First-principles data

Q: What does DFT-PBEsol give for a neutral Zr interstitial in HfZr3O8 (I-42m) (24-atom cell, from the pure elements)?
A: The E_form is 2.4 eV.

Q: What does MACE-MPA-0 (machine-learned potential) give for a neutral vacancy on the mercury sublattice in ordered Mg0.5Hg0.5S (R3m) (28-atom cell, from the pure elements)?
A: The E_form is 2.1 eV.

Q: What does PET-OMat-S (machine-learned potential) give for a neutral vacancy on the calcium sublattice in Sr2CaF6 (P-3m1) (36-atom cell, from the pure elements)?
A: The E_form is 13.0 eV.

Task: estimate the PET-MAD-S 1.6 (machine-learned potential) result for a neutral gallium antisite on the indium site (site 2 of 2) in InGaAsSb (Pm) (32-atom cell, from the pure elements).
Answer: E_form -0.1 eV

Task: estimate the DFT (LDA) result for a neutral vacancy on the oxygen sublattice (next to 2 Sb and 1 Zn) in zinc antimonite (ZnSb2O4) (P4_2/mbc) (28-atom cell, from the pure elements) (remark: doubtful: it includes the strain energy of another functional's geometry).
Answer: E_form 3.6 eV

Q: What does DFT-PBEsol give for a neutral vacancy on the gallium sublattice in spinel cadmium gallium oxide (Fd-3m) (28-atom cell, from the pure elements)?
A: The E_form is 9.1 eV.

Task: estimate the SevenNet-l3i5+D3(BJ) (machine-learned potential) result for a neutral vacancy on the germanium sublattice (site 2 of 2) in α-germanium(IV) nitride (28-atom cell, N-rich).
Answer: E_form 9.0 eV

Task: estimate the r2SCAN+rVV10 result for a neutral vacancy on the sulfur sublattice in chromium sulfur bromide (CrSBr) (Pmmn) (36-atom cell, from the pure elements) (remark: doubtful).
Answer: E_form 3.2 eV

Task: estimate the rev-vdW-DF2 result for a neutral lithium interstitial in molybdenite (molybdenum(IV) sulfide) (P6_3/mmc) (24-atom cell, S-rich).
Answer: E_form -0.6 eV

Task: estimate the DFT (LDA) result for a neutral vacancy on the zinc sublattice (site 4 of 4) in ordered Mg0.2Zn0.8O (R3m) (30-atom cell, from the pure elements).
Answer: E_form 6.5 eV

Task: estimate the r2SCAN+D4 result for a neutral vacancy on the antimony sublattice (site 3 of 5) in ordered In0.4Al0.6Sb (Cm) (30-atom cell, from the pure elements) (remark: doubtful: it includes the strain energy of another functional's geometry).
Answer: E_form 3.9 eV

Q: What does DFT-r2SCAN give for a neutral vacancy on the barium sublattice in ordered Ba0.75Ca0.25 (P6_3/mmc) (24-atom cell, Ca-rich)?
A: The E_form is 1.1 eV.

Task: estimate the MACE-MPA-0 (machine-learned potential) result for a neutral vacancy on the copper sublattice (site 2 of 3) in AuCu3Sn4 (C2) (32-atom cell, from the pure elements).
Answer: E_form 0.4 eV

Q: What does r2SCAN+rVV10 give for a neutral vacancy on the titanium sublattice (site 1 of 2) in LiTi3Se6 (P-3m1) (30-atom cell, from the pure elements) (remark: doubtful: it includes the strain energy of another functional's geometry)?
A: The E_form is 4.8 eV.

Task: estimate the SevenNet-0 (machine-learned potential) result for a neutral vacancy on the arsenic sublattice in CuAu-ordered In0.5Al0.5As (32-atom cell, from the pure elements).
Answer: E_form 2.3 eV

Q: What does PET-OMat-S (machine-learned potential) give for a neutral hydrogen interstitial in ordered Hf0.6Zr0.4N (R-3m) (30-atom cell, from the pure elements)?
A: The E_form is 1.2 eV.